1. PbGe2F6 [C2/m]: r2SCAN+rVV10 formation energy per atom -2.34 eV atom⁻¹
2. Ag6Au2Sb [Immm]: r2SCAN meta-GGA formation energy per atom 0.01 eV atom⁻¹
3. SrZrO3 [Pnma], P substituting for O (site 2 of 2), 8.33% P: HSE06 hybrid DFT theoretical widest band gap in the vicinity of the Fermi level 1.315 eV, theoretical E_LUMO − E_HOMO 1.315 eV, net magnetic moment of the simulation cell (spin only) 1 Bohr magnetons, maximum local spin moment 0.529 Bohr magnetons
4. NiTiAs [Pnma]: r2SCAN meta-GGA volume 13.6 Å³ per atom
5. CrMo2VN4 [P-6m2]: mBEEF average DOS within approximately ±0.2 eV of the Fermi level 0.468 states/eV per atom
6. (11-20)-oriented SnInSb surface [P63mc], 4.2 Å film: SOGGA vacuum work function 4.18 eV
7. (010)-oriented Sn4CuNiCa2 surface [Amm2], 4.4 Å film: DFT-LDA theoretical band gap 0.00 eV
8. (101)-oriented Nb5Se4 surface [I4/m], 9.7 Å film: SG4 (remark: doubtful: it includes the strain energy of another functional's geometry) E_surf 1.58 J/m2
9. Cu4Y [I4/mmm], Lu-for-Y substitution, 25% Lu: MS-B86bl average DOS within approximately ±0.4 eV of the Fermi level 0.438 states/eV per atom
10. RuWHfC [P-6m2], neutral Ru vacancy (next to 6 Hf and 6 Ru), 32-atom cell: r2SCAN+SOC average DOS within approximately ±0.4 eV of the Fermi level 0.527 states/eV per atom
11. Zr3ZnIn2 [P4/mmm], neutral H interstitial, 24-atom cell, from the pure elements: r2SCAN meta-GGA (remark: doubtful) energy of formation 0.18 eV
12. TiTa2O6 [P42/mnm]: DFT (PBEsol) (remark: doubtful) formation energy per atom -2.84 eV atom⁻¹